Simulation summary

Crystal & Symmetry & System & Method & Result \\
\hline
LaNiGa$_3$ & I$\bar{4}$m2, No. 119 & - & r²SCAN & unit-cell parameter a 4.227 Å; lattice constant c 10.41 Å; theoretical density 7.264 g cm⁻³; mean nearest-neighbour (NN) spacing 2.644 Å; shortest interatomic distance d$_{min}$ 2.492 Å \\
IrCoGe$_4$ & P4/mmm, No. 123 & - & r²SCAN & unit-cell parameter a 4.035 Å; lattice constant c 5.871 Å \\
TiIr$_8$ & I4/mmm, No. 139 & - & r²SCAN & unit-cell parameter a 8.173 Å; lattice constant c 3.866 Å; theoretical density 20.39 g cm⁻³; mean nearest-neighbour (NN) spacing 2.704 Å; shortest interatomic distance d$_{min}$ 2.704 Å \\
K$_9$Ba$_9$Sb$_8$Te & R3m, No. 160 & pair in the far arrangement & r²SCAN & unit-cell parameter a 15.66 Å; lattice constant c 31.30 Å; shortest Te–Te distance 9.039 Å \\
Fe$_4$CoPd$_2$Ni & I4/mmm, No. 139 & - & PBEsol & unit-cell parameter a 5.153 Å; lattice constant c 7.263 Å; theoretical density 9.539 g cm⁻³; mean nearest-neighbour (NN) spacing 2.572 Å; mean Fe–neighbor distance (12 nearest neighbors) 2.574 Å \\
kesterite-type Cu$_2$ZnSnS$_4$ & - & Zn-site Ru (Ru$_\text{Zn}$), sublattice concentration 1/5 & r²SCAN & unit-cell parameter a 5.433 Å; lattice constant c 10.73 Å; ⟨d$_{NN}$⟩ (dopant site, 4-fold coordination) 2.313 Å; lattice volume change on a per-atom basis -0.106 % \\
Rb$_2$AgBr$_3$ & Pnma, No. 62 & - & PBEsol & unit-cell parameter a 9.533 Å; lattice constant b 4.594 Å; lattice constant c 18.52 Å \\
MoCo$_5$ & R$\bar{3}$c, No. 167 & - & r²SCAN & unit-cell parameter a 4.373 Å; lattice constant c 24.75 Å \\
Sn$_2$Ge$_6$Se$_7$Te & Pm, No. 6 & - & r2SCAN+rVV10 & unit-cell parameter a 9.152 Å; lattice constant b 3.920 Å; lattice constant c 11.26 Å \\
NaNi$_2$In$_2$ & P$\bar{1}$, No. 2 & - & r²SCAN & unit-cell parameter a 3.912 Å; lattice constant b 4.870 Å; lattice constant c 5.655 Å; theoretical density 6.211 g cm⁻³; mean nearest-neighbour (NN) spacing 2.563 Å; mean Na–neighbor distance (14 nearest neighbors) 3.303 Å \\
Hf2NiGeSi & C2/m & - & r²SCAN & unit-cell parameter a 9.729 Å; lattice constant b 3.879 Å; lattice constant c 9.518 Å; theoretical density 10.81 g cm⁻³; mean nearest-neighbour (NN) spacing 2.468 Å; interaxial angle β in the conventional cell 117.9 deg \\
Cs$_3$PtH$_5$ & P4/mbm, No. 127 & Pt-site Au (Au$_\text{Pt}$), sublattice concentration 1/4 & r²SCAN & unit-cell parameter a 8.304 Å; lattice constant c 6.191 Å; ⟨d$_{NN}$⟩ (dopant site, 4-fold coordination) 1.628 Å; lattice volume change on a per-atom basis 2.937 % \\
PbSnRu$_2$O$_6$ & R3, No. 146 & Ru-site vanadium (site 1 of 2), sublattice concentration 1/6 & r²SCAN & unit-cell parameter a 5.523 Å; lattice constant c 13.90 Å; ⟨d$_{NN}$⟩ (dopant site, 6-fold coordination) 1.970 Å; lattice volume change on a per-atom basis -0.254 % \\
Co$_3$Ga & Fm$\bar{3}$m, No. 225 & - & r²SCAN & unit-cell parameter a 5.670 Å \\
W$_2$Si$_{14}$GeC$_{15}$ & Cm, No. 8 & - & r²SCAN & unit-cell parameter a 11.05 Å; lattice constant b 6.243 Å; lattice constant c 11.74 Å \\
CaZnPb & - & (10-10) film, about 12 Å thick & PBEsol & unit-cell parameter a 4.705 Å; lattice constant b 7.542 Å; mean nearest-neighbour (NN) spacing 2.889 Å; distance between the outermost atomic planes 11.29 Å \\